Computed values

According to hybrid DFT (HSE06), La3AlO6 (space group Cmc21) has a magnetization M of 0.0 μB per atom.

At the DFT (r2SCAN) level, Sn6Au5 (space group C2/m, #12) shows a shear modulus μ of 11 GPa and a Young modulus of 30 GPa.

At the r2SCAN+U level, MoWO3 (space group R3c, #161) shows a highest magnetic moment on any atom of 1.64 Bohr magnetons, a net magnetization of 0.00 T and an energy gain of the FM state over the most stable alternative spin configuration of -273 meV per magnetic atom.

At the DFT (r2SCAN) level, Sc5YN6 (space group C2/m, #12) shows a phonon thermal conductivity κph in the direction where it is highest, from the Boltzmann equation with r2SCAN at 300 K of 14.84 W/(m K) and a bulk-normalised phonon thermal conductivity κph/κph,bulk at grain size d = 50 nm and T = 300 K (r2SCAN) of 49 %.

According to DFT (r2SCAN), Si4As2O11 (space group P1) has a calculated smallest direct band-gap energy Eg,dir of 5.49 eV.

According to DFT (PBEsol), CaSrGe3 (space group Pnma, #62) has a shear modulus μ of 24 GPa and a Young modulus of 61 GPa.

According to DFT (r2SCAN), the (110) surface of FeTl3S4 (space group C2, #5) has a surface energy γ of 0.1 J/m2.

According to Boltzmann equation in PET-MAD, on a structure that the potential relaxed and DFT didn't, zeta-vanadium pentoxide (space group C2/m, #12) (temperature: 300) has an orientationally averaged κph at T = 300 K from the BTE with MLIP force constants of 3.72 W/(m K), a maximum directional lattice thermal conductivity κ_lat at T = 300 K (BTE with MLIP force constants) of 6.66 W/(m K), a smallest principal value of the MLIP-based BTE lattice thermal conductivity tensor at 300 K of 1.53 W/(m K), a max-to-min anisotropy ratio of the phonon thermal conductivity at 300 K from BTE calculations with a machine-learned force field of 4.37, a Tr(κL)/3 of the isotope-pure crystal at 300 K from the phonon Boltzmann equation with an ML interatomic potential of 3.72 W/(m K) and an average phonon linewidth as a percentage of frequency at 300 K from a BTE calculation with a machine learning potential (MLP) of 3.12 %. As measured, V2O5 (Pmmn) has a thermal conductivity of 4.4 W/(m K) (298 K).

At the r2SCAN, with independent particles level, SrRhAl4Si2 (space group P4/mmm) shows an imaginary refractive index k of the film at 365 nm of 3.05 and a refractive index n of the film at 365 nm of 2.83.

According to phonons at Γ and the response to a field (r2SCAN+rVV10), Na2InAlSn4 (space group Cc) (temperature: 900, bands: hse06, carriers: electrons, doping: 19) has a static permittivity entered in the AMSET transport calculation of 25.9 and an effective polar optical phonon energy of 10 meV.

At the DFT (PBEsol) level, Al7Zr11 (space group P-31m, #162) shows a shear modulus μ of 55 GPa and a Young modulus of 142 GPa.

According to DFT (r2SCAN), sodium iodate (space group R3c, #161) has a max. k_t² of 24.3 %, a d33,max of 24.3 pC/N, a maximum longitudinal piezoelectric stress coefficient of 1.02 C m⁻², a maximum e31,f of 0.31 C m⁻², a maximum piezoelectric voltage constant g33 of 275.5 mV m/N and a maximum energy harvesting figure of merit e31,f²/ε of 1.3 GPa.